We ran MACE-MPA-0 (machine-learned potential) on the platinum lead silicide Pt2PbSi2 (space group P63/mmc, No. 194) and found that its lowest Γ-point phonon frequency excluding acoustic modes (imaginary reported as negative) is 37.47 cm⁻¹.
When Rb2ZnPo2 (space group Ibam, No. 72) is calculated with PET-MAD-S 1.6 (machine-learned potential), the lowest Γ-point phonon frequency excluding acoustic modes (imaginary reported as negative) is 38.77 cm⁻¹.
We ran PET-OMat-S (machine-learned potential) on the magnesium zinc molybdenum nitride MgZnMo2N4 (space group P-3m1, No. 164) and found that its lowest Γ-point phonon frequency excluding acoustic modes (imaginary reported as negative) is 57.56 cm⁻¹.
When Ag2ZnGeSSe3 (space group Cm, No. 8) is calculated with PET-OMAD-S+D3(BJ) (machine-learned potential), the lowest Γ-point phonon frequency excluding acoustic modes (imaginary reported as negative) is 35.51 cm⁻¹.
When the Zn-Ga-Sn compound Zn2GaSn (space group Pmma, No. 51) is calculated with DFT-PBEsol, the lowest Γ-point phonon frequency excluding acoustic modes (imaginary reported as negative) is -35.59 cm⁻¹.
When Mn2O3 (space group R-3) (-3% biaxial strain in the (0001) plane) is calculated with DFT-r2SCAN, the lowest Γ-point phonon frequency excluding acoustic modes (imaginary reported as negative) is -57.40 cm⁻¹.
We ran PET-OMat-S (machine-learned potential) on the Ni-Au-Sn compound Ni2Au2Sn3 (space group Amm2, No. 38) and found that its lowest Γ-point phonon frequency excluding acoustic modes (imaginary reported as negative) is 16.71 cm⁻¹.
When the cesium cadmium thallium phosphide CsCdTlP2 (space group C2/m, No. 12) is calculated with PET-MAD-S 1.6 (machine-learned potential), the lowest Γ-point phonon frequency excluding acoustic modes (imaginary reported as negative) is 28.02 cm⁻¹.
We ran MACE-MPA-0+D3(BJ) (machine-learned potential) on SbSeI (space group P63mc, No. 186) and found that its lowest Γ-point phonon frequency excluding acoustic modes (imaginary reported as negative) is 19.04 cm⁻¹.
We ran PET-MAD-S 1.6+D3(BJ) (machine-learned potential) on ordered GaTe0.5Se0.5 (space group P63mc, No. 186) and found that its lowest Γ-point phonon frequency excluding acoustic modes (imaginary reported as negative) is 18.44 cm⁻¹.
When the zirconium bismuth arsenide Zr3Bi2As (space group Cmcm, No. 63) is calculated with DFT-PBEsol, the lowest Γ-point phonon frequency excluding acoustic modes (imaginary reported as negative) is 42.62 cm⁻¹.
We ran EAM (force field) on the Al-Pt-Cu compound Al2Pt3Cu2 (space group R3m, No. 160) (remark: doubtful: it relaxed to a cell whose proportions differ from the given one's by over 8%) and found that its lowest Γ-point phonon frequency excluding acoustic modes (imaginary reported as negative) is 30.49 cm⁻¹.